r2SCAN shifted to the HSE06 gap run on La3NiGeS7 (space group P1) finished: 589 nm refractive index along an indicatrix axis inclined at 33° to b = 2.56, n (λ = 589 nm, E at 20° to c) = 2.57, n (λ = 589 nm, E at 24° to a) = 2.65